DFT results

NiAs-type CoSb in P6_3/mmc was studied in DFT-r2SCAN, where its largest atomic magnetic moment equals 0.72 μB, its spontaneous magnetization equals 0.00 T, its spin polarization ratio at the Fermi energy (absolute value) equals 0.00 % and its lowest energy among non-FM spin configurations, referenced to FM equals -14 meV per magnetic atom. MoMn in Fd-3m (double counting: fixed, bands: r2scan, kelvin: 600) was studied in r2SCAN+DMFT at 600 K with a fixed double counting, paramagnetic, where its gap in the paramagnetic DMFT spectral function equals 0.0 eV, its maximum persistent local magnetic moment along one axis in the paramagnetic state (DMFT) equals 1.17 μB and its max. local √⟨m_z²⟩ (DMFT) equals 2.29 μB.